With r2SCAN+rVV10, we obtain for the reaction Zn* + F* + CH4(g) → Zn(CH3)* + HF(g) at a top Zn atom (originally bonded to 5 F) on (101) surface of ZnF₂ (surface unit cell of 1.32 nm²) (remark: not checked against measurements) a reaction energy of the ligand's uptake of 2.08 eV.

Calculations on a Ni-for-Ga substitution (NiGa) in ordered Ga₀.₂₅Al₀.₇₅P (P4̄3m) (ordered phase of the alloy) with DD-RSH-CAM (remark: less sure for a partly filled d or f shell; this method missed its lab check) yield an acceptor level (-1/0) above Ev of 0.36 eV and an acceptor level (-1/0) below Ec of 2.10 eV.

With ωB97M-V//r2SCAN+rVV10, we obtain for the reaction Sn(tfac)2* + 2 F* → Sn vacancy + SnF2(tfac)2(g) (tfac = trifluoroacetylacetonate) at a top Sn atom (originally bonded to 6 F) on SnF4(001) (1.65 nm² cell) (remark: not checked against measurements) a desorption energy (E_des) of the etch product of 3.65 eV.

Calculations on C on Al's site next to Y on Al's site in α-Al2O3 (R-3c) (charge +2, spin 1/2, about C1 symmetry, nucleus: O with 3 Al at 1.82 to 2.01 Å, with the most spin) with HSE06 yield a site-projected net spin of p character (PAW sphere) of 0.557 electrons.

Calculations on a bilayer of SnSSe (S-Sn-Se from the bottom) on HfSe2 in AbC CaB stacking (sites lettered from the bottom, anions in capitals, strained to a common lattice) with rev-vdW-DF2 (remark: not checked against measurements; sensitive to the choice of valence shells) yield a ΔE_stack vs. AbC AbC of 92.58 meV per unit cell and an interlayer gap Δz between the interfacial atomic planes of 3.639 Å.

Calculations on the H-vacancy pair (Hᵢ–Va_Ga) in GaP (gallium phosphide) (q = 0, S = 1, approx. C3v) with DD-PBE0 on HSE06 geometries (remark: such values missed their lab check; not corrected for spin contamination) yield a ZFS parameter D (spin-spin only) of 662 MHz and an unsigned ZFS E value (electron spin dipolar term only) of 0.00 MHz.

Calculations on an H atom (of a hydroxyl; nearest O at 1.017 and 3.07 Å; its O has Zn at 1.97 Å (which has 4 O), Zn at 2.00 Å (4 O), Zn at 2.05 Å (4 O); H at 1.30 Å) at two interstitial H from a split H2 (charge 0; as one H on metal and a hydroxyl; the metals nearest to either H are Zn at 1.6 Å, Zn at 2.3 Å, Zn at 2.4 Å, Zn at 2.4 Å and Zn at 2.6 Å) in amorphous InZnO_x (In/Zn = 1/3) with LAK on r2SCAN geometries (remark: such values missed their lab check, which had only other elements; a learned potential made the glass) yield a ²H NMR quadrupolar coupling parameter C_Q of 0.168 MHz and an EFG asymmetry parameter η of 0.01.

Calculations on the reaction CH2CCH2* + O* → CH2CCH* + OH* on Pt(111) with RPBE//rev-vdW-DF2 yield an ETS − EIS, with the reactants adsorbed separately as the initial state of 1.29 eV.

Calculations on a Cl atom (bonded to Sn; Cl-Sn 2.33 Å; one of 3 alike) of intact adsorbed SnCl4 on Si(100)-(2×1), with one OH and one H on each dimer, and every OH on the same side of the row (coverage 0.85 per nm²) with r2SCAN on r2SCAN+rVV10 geometries (remark: the surface is metastable, as it has a lower form; at best metastable, as a reacted form is lower) yield a Cl Bader charge (ground state) of -0.53 e and a spread of the Cl 2p3/2 initial-state shifts across like atoms (highest minus lowest) of 0.17 eV.

With HSE06 (relaxed in HSE06), we obtain for F occupying the oxygen site in underdense a-InGaZnO₄ (ρ = 5.53 g cm⁻³) (oxygen site, original nearest neighbors: Ga 1.91 Å, Zn 2.01 Å, Zn 2.03 Å, Zn 2.19 Å) (remark: a learned potential made the glass; not checked against measurements; one site in one model) a Fermi level, counted upwards from the conduction band minimum, at which the ion takes two electrons and parts into a neutral O vacancy and a distant ion (charge +1) of 0.44 eV.

Calculations on the band of the O-C stretch of CH3 bonded to O (mixed with the Hf-O stretch of O bonded to C and Hf; the highest in wavenumber of 3 such; one mode per cell) at the reacting site before the step O-Hf(OMe)3* + H2S → O-Hf(OMe)2(SH)* + MeOH (earlier: Hf(OMe)4 monomer binds at O-H and loses OMe as MeOH) on α-cristobalite SiO₂(101) surface with 4.9 single silanol groups per nm² (1.6 nm² supercell) with PBEsol (remark: not checked against measurements) yield an out-of-plane IR intensity per cell of 170 km/mol.

With HSE06 on r2SCAN geometries, we obtain for a Ga atom (bonded to 4 O; 3.70 Å from the defect) at an O vacancy (charge 0; the missing O was bonded to 3 Ga; nearest metals Ga at 1.5 Å, Ga at 1.8 Å, Ga at 2.4 Å, Ga at 2.9 Å and In at 3.6 Å) in amorphous InGaO_x (In/Ga = 1/5) (remark: such values missed their lab check; a learned potential made the glass) a nuclear quadrupole coupling constant C_Q of ⁷¹Ga of 14.0 MHz.

Calculations on an ordered monolayer of the phosphonic acid C12H27O3P (R-PO(OH)2 → RPO3H* + H*, R = dodecyl, H* on a surface anion) on clean (101̄0) facet of AlN with optB88-vdW on rev-vdW-DF2 geometries (remark: this kind of calculation missed its lab check; at one density or more, protons moved, so the layer isn't quite the equation's product; at one density or more, the molecules pull a cation off the surface, and may etch it) yield a packing density with the lowest energy per molecule among 2.59, 3.24 and 4.32 of 3.24 molecules/nm².

With r2SCAN, we obtain for an O atom (bonded to 3 Ga; 3.27 Å from the defect) at an O vacancy (charge +2; the missing O was bonded to 2 In, 1 Ga and 1 Zn; nearest metals Ga at 2.1 Å, In at 2.3 Å, Zn at 2.6 Å, In at 3.1 Å and Zn at 3.3 Å) in non-crystalline In–Ga–Zn oxide with [In]:[Ga]:[Zn] = 1:2:1 (remark: such values missed their lab check; a learned potential made the glass) a nuclear quadrupole coupling constant C_Q of ¹⁷O of 4.77 MHz and an EFG asymmetry parameter η of 0.75.

Calculations on NiCp(NO) adsorbed on Ni/Si-terminated NiSi(111) precovered with 1.9 (Cp) per nm² (1.54 nm² surface supercell) with optB88-vdW//rev-vdW-DF2 (remark: the same calculation in rev-vdW-DF2 missed its lab check on clean surfaces; the clean surface's cell may differ in width) yield a change in adsorption energy relative to the clean surface (positive = weaker binding) of 0.07 eV.

Calculations on the N-C pair (NGe–CGe) in Ge (germanium) (net magnetization 1 μB (q = -2), 0 μB (q = -3)) with DD-r2SCAN (remark: it has rearranged away from the named sites; one charge is never the lowest (negative U); depends on the cell's size; such barriers missed their lab check, and real ones can be far lower) yield a classical thermal barrier for electron capture from the 1D configuration-coordinate model, starting charge state -2 of 0.00 eV and a Marcus barrier height for electron trapping at the defect with charge -2 of 0.00 eV.

With harmonic transition-state theory on r2SCAN+rVV10//rev-vdW-DF2, we obtain for SiBr₂I* dissociation to SiBrI* and Br* on C54-phase TiSi₂(131) with mixed Si/Ti termination (indexed with a < b < c) (remark: the same calculation in rev-vdW-DF2 missed its lab check on barriers; a bond is so stretched that an adsorbate may be little more than its pieces) a lg(k_rev/s⁻¹) at 300 °C, site-normalised, unit coverages of -1.1.

With PBEsol (partly with r2SCAN force constants) + T-matrix, we obtain for an As-for-C substitution (AsC) in 3C-silicon carbide (charge state +1) (remark: not checked against measurements; the defect's scattering is probably a little low; a charged defect's resonance can depend on the cell's size) a minimum resonant phonon-scattering frequency, sharp or broad, from the phase shifts δ(ω) of 5.1 THz.

Calculations on the reaction O-AlMe2* + H2O → O-AlMe(OH)* + CH4 (co-reactant's ligand exchange; following O-H* + AlMe3 → O-AlMe2* + CH4; the grafted Al is bonded to one O and one OH of the surface) on hydroxylated m-HfO₂(1̄11) (2.3 terminal OH nm⁻², 2.3 bridging OH nm⁻²) (1.31 nm² surface cell) with transition-state theory on HSE06-D3(BJ)//r2SCAN+rVV10 (remark: r2SCAN+rVV10 missed its lab check on barriers; a higher saddle may lie on the way; the barrier may be largely the molecule's release from another site) yield a base-10 logarithm of the forward reaction rate (s⁻¹ per vacant site) for the gaseous reactant at 1 Torr and 300 °C of 4.8, a base-10 logarithm of the forward reaction rate (s⁻¹ per vacant site) for the gaseous reactant at 1 Torr and 400 °C of 4.4, a log10(k/s⁻¹) from the adsorbed state at 100 °C of 0.3, a log10(k/s⁻¹) from the adsorbed state at 200 °C of 3.1, a log10(k/s⁻¹) from the adsorbed state at 300 °C of 4.8 and a log10(k/s⁻¹) from the adsorbed state at 400 °C of 6.1.

Calculations on the ligand transfer F* + TiCl4 → Cl* + TiFCl3, which hands Cl to a top La atom (originally bonded to 9 F; already with 2 Cl in place of as many F) on (0001) surface of LaF₃ (surface unit cell of 1.33 nm²) with r2SCAN+rVV10 (remark: not checked against measurements; other bonds change too) yield a reaction energy at infinite separation of both reactants and products of -0.26 eV, a reaction energy from the separated reactants to the adsorbed products, before desorption of -1.64 eV and a desorption energy of the product molecule of 1.38 eV.

Calculations on a W-for-Al substitution (WAl) in ordered Ga₀.₈₇₅Al₀.₁₂₅As (F4̄3m) (ordered phase of the alloy) with HSE06 (remark: spin-orbit coupling matters here, and is left out; less sure for a partly filled d or f shell) yield a donor level (0/+1) above Ev of 0.96 eV and a donor level (0/+1) below Ec of 0.53 eV.

Calculations on an In atom (bonded to 6 O at 2.10 to 2.48 Å) in non-crystalline In–Ga–Zn oxide with [In]:[Ga]:[Zn] = 2:1:1 (pristine structure from quench run 8) with r2SCAN (remark: such values missed their lab check, which had only other elements; a learned potential made the glass) yield a ¹¹⁵In NMR quadrupolar coupling parameter C_Q of 108 MHz and an EFG asymmetry parameter η of 0.38.

With rev-vdW-DF2, we obtain for CH3C(CH3)C(CH3)CH3 adsorbed on Al/Ru-terminated RuAl(110) (remark: this method missed its lab check) a binding energy to the surface (negative if bound) of -1.18 eV and a formation energy relative to CH₄(g) and H₂(g) of 3.30 eV.

With optB88-vdW on rev-vdW-DF2 geometries, we obtain for an ordered monolayer of the phosphonic acid C2H7O3P (R-PO(OH)2 → RPO3H* + ½ H2, R = ethyl) on bare Ir(111) surface (1-molecule cell, 5.24 molecules/nm²) (remark: not checked against measurements; a thicker slab probably binds a little more strongly) an energy change per molecule on reaction of the gas with the uncoated surface (negative if energy is released) of -1.49 eV.